DFT results

Pt$_{2}$SbTe [P-6m2, No. 187] was studied in r²SCAN, where its volume equals 21 Å³ per atom. Na2Sr7O8 [P-3m1] was studied in G0W0@r²SCAN, where its computed excess of the least direct gap over the band gap by G0W0, before the exciton equals 0.00 eV. Ba$_{3}$As$_{2}$S$_{6}$ [R3c, No. 161] was studied in HSE, where its computed band gap equals 3.0 eV. A neutral oxygen vacancy defect (Vac$_\text{O}$) in fergusonite LuNbO$_{4}$ (O-rich) was studied in r²SCAN, where its formation energy equals 6.1 eV. Within r²SCAN+rVV10, Ge3Se4S [C2/m] is found to have a magnetic moment of 0.0 μB per atom. inverse spinel Mg$_{2}$TiO$_{4}$ [Imma, No. 74] was studied in r²SCAN, where its shear modulus equals 79 GPa and its Young's modulus equals 204 GPa. Li2Ti7N8 [P-3m1] was studied in r²SCAN, where its volume equals 9 Å³ per atom. Bi$_{4}$Sb$_{3}$Br$_{21}$ [R3, No. 146] was studied in r²SCAN+rVV10, where its bulk modulus equals 15 GPa. Within r²SCAN, the (0 0 1) face of Rb$_{6}$Cu$_{3}$MnTa$_{2}$Se$_{4}$S$_{8}$ [Fddd, No. 70] is found to have a work function of 3.7 eV. Within r²SCAN, TiNiZn$_{2}$ [Fm-3m, No. 225] is found to have a bulk modulus of 147 GPa. Within r²SCAN+rVV10, La$_{2}$SbS [R-3m, No. 166] is found to have a density of 6.00 g/cm³, an energy above competing phases of 39 meV/atom, a cohesive energy of 5.54 eV/atom and a states at Fermi level of 0.45 per eV per atom. The (0 0 1) face of Li$_{3}$V$_{4}$O$_{12}$ [P-1, No. 2] was studied in HSE06, as a correction to r²SCAN+rVV10 (remark: a learned potential puts a cut that couldn't be used 0.11 J/m² lower), where its ionisation energy by HSE06 equals 5.97 eV and its electron affinity by HSE06 equals 3.59 eV. Cd$_{3}$BeO$_{4}$ [P-43n, No. 218] was studied in r²SCAN, where its binding energy of a hydrogen-like donor equals 12.6 meV, its orbital radius of a hydrogen-like donor equals 34.3 Å and its static permittivity that screens a point charge equals 16.8. Within r²SCAN, Ni$_{3}$Pt$_{2}$ [R-3m, No. 166] is found to have a shear modulus of 90 GPa and a Young's modulus of 238 GPa. Mg$_{2}$NiO$_{3}$ [P4/mmm, No. 123] was studied in HSE, where its largest atomic moment equals 1.68 μB, its magnetisation equals 0.00 T and its lead of parallel spins over the best other order equals -89 meV per magnetic atom. The (0 1 0) face of PtGe$_{4}$ [Ccce, No. 68] was studied in RPBE (remark: on (010), with the saddle 0.62 eV below the gas), where its barrier to splitting gaseous O2 in RPBE equals 0.00 eV. Within PET-MAD, the (3 1 1) face of CoGa$_{2}$ [Fddd, No. 70] is found to have an adsorption energy of whole H2 by a learned potential, which relaxed the structures of -0.34 eV. KAgCuSbS$_{4}$ [I-4, No. 82] was studied in HSE06+D3, where its magnetic moment equals 0.0 μB per atom. Within r²SCAN+rVV10, GdAg$_{11}$AlAs$_{3}$Se$_{16}$ [Pm, No. 6] is found to have a density of 5.87 g/cm³, an energy above competing phases of 76 meV/atom and a cohesive energy of 3.25 eV/atom. Sm$_{2}$CdPdO$_{6}$ [P2$_{1}$/c, No. 14] was studied in r²SCAN, where its density equals 7.95 g/cm³ and its energy above competing phases equals 9 meV/atom. Within HSE, Sr$_{12}$GdBi$_{11}$Cu$_{12}$S$_{36}$ [Pm, No. 6] is found to have a computed band gap of 2.3 eV. TmLu$_{3}$Al$_{8}$ [R3m, No. 160] was studied in r²SCAN, where its volume equals 19 Å³ per atom. Within r²SCAN+rVV10, the (11-26) face of SiB$_{6}$CP$_{6}$ [R3m, No. 160] (remark: may be polar) is found to have a surface energy of 2.6 J/m². Within r²SCAN, Co$_{3}$Pt [P2$_{1}$/m, No. 11] is found to have a largest atomic moment of 2.02 μB, a magnetisation of 1.43 T, a size of the spin polarisation at Fermi level of 67 % and a lead of parallel spins over the best other order of 33 meV per magnetic atom. As measured, Co3Pt (hexagonal, P63/mmc) has a saturation magnetisation of 1.382 T.